Task: estimate the HSE06 result for technetium incorporated on the indium sublattice in c-indium sesquioxide (charge +3, spin 1/2, on the In site with 6 O at a mean 2.19 Å, about C2 symmetry, nucleus: In with 5 O at 2.08 to 2.20 Å, 3.48 Å from the atom with the most spin, mean of 2 alike) (remark: the isotropic part lacks core polarization).
Answer: principal ¹¹⁵In hyperfine value (smallest in size) 22.3 MHz, principal ¹¹⁵In hyperfine value (middle in size) 22.7 MHz and principal ¹¹⁵In hyperfine value (largest in size) 24.8 MHz